DFT results

Ta$_4$Ru$_2$C in Fd$\bar{3}$m by r²SCAN => formation energy -0.48 eV/atom
MgHgTe$_2$ in I$\bar{4}$2d by r²SCAN+rVV10 => formation energy -0.58 eV/atom
Li$_{11}$Ga$_2$Al$_7$ in R$\bar{3}$m by r²SCAN => formation energy -0.19 eV/atom
Ga$_2$TeSe in P6$_3$mc by r²SCAN+rVV10 => formation energy -0.51 eV/atom